When the (100) surface of FeSbS (P2<sub>1</sub>/c) (outermost layer Sb, subsurface Fe) is calculated with r2SCAN, the γ<sub>surf</sub> is 1.08 J/m².
When the (0001) surface of NiAs-type niobium monosulfide (P6<sub>3</sub>/mmc) (outermost layer a half layer of S, subsurface Nb) is calculated with r2SCAN, the γ<sub>surf</sub> is 1.23 J/m².
We ran r2SCAN on the (100) surface of KLi<sub>2</sub>BO<sub>3</sub> (Pnma) (outermost layer K, subsurface O) and found that its γ<sub>surf</sub> is 0.68 J/m².
When the (11-20) surface of NiSc<sub>7</sub>Br<sub>12</sub> (R-3) (outermost layer Br, subsurface Br, Br and Sc) is calculated with r²SCAN+rVV10, the γ<sub>surf</sub> is 0.28 J/m².
When the (201) surface of Mg3N2 (Ia-3) (ending in half a plane of Mg over Mg (out of Mg2N), N, MgN (out of Mg2N), half a plane of Mg and Mg) is calculated with r2SCAN, the γ<sub>surf</sub> is 1.89 J/m².
We ran r2SCAN on the (110) surface of Ta<sub>4</sub>FeP (P4/mcc) (outermost layer a half layer of Ta, subsurface Ta, FeP, Ta, 2 Ta and Ta) and found that its γ<sub>surf</sub> is 2.91 J/m².
We ran r2SCAN on the (111) surface of terbium hexaboride (Pm-3m) (outermost layer 3 B, subsurface Tb) and found that its γ<sub>surf</sub> is 1.45 J/m².
We ran r²SCAN+rVV10 on the (001) surface of C<sub>6</sub>H<sub>6</sub>CuN<sub>5</sub> (Pmmn) (outermost layer N, subsurface 2 C, 2 N (out of N<sub>2</sub>H<sub>2</sub>), 2 H (out of N<sub>2</sub>H<sub>2</sub>), Cu, C<sub>2</sub>H<sub>4</sub> and 2 N) and found that its γ<sub>surf</sub> is 0.20 J/m².
When the (001) surface of SrCuSbOSe<sub>2</sub> (P2<sub>1</sub>/m) (outermost layer Cu, subsurface Se) is calculated with r2SCAN, the γ<sub>surf</sub> is 0.50 J/m².
We ran r²SCAN+rVV10 on the (10-17) surface of Ca4MgSe5 (R-3m) (ending in half a plane of Se over Ca, Se, Ca, Se and Mg) and found that its γ<sub>surf</sub> is 0.71 J/m².
When the (112) surface of YCo<sub>2</sub>AsN (Cmcm) (outermost layer CoAs, subsurface YCo) is calculated with r2SCAN, the γ<sub>surf</sub> is 1.15 J/m².
We ran r2SCAN on the (103) surface of NdMn<sub>2</sub>Si<sub>2</sub> (I4/mmm) (outermost layer Mn, subsurface Si) and found that its γ<sub>surf</sub> is 1.24 J/m².